Calculated properties

HfZr$_3$C$_3$N (space group C2/m) by PET-MAD-S 1.6 (machine-learned potential) => energy of mixing from HfZr3N4 and HfZr3C4 in the I4/mmm structure -53.56 meV/atom